Cs2AlCl5 (space group P4/mmm)
functional: PET-MAD-S 1.6 (machine-learned potential)
formation energy: -2.10 eV/atom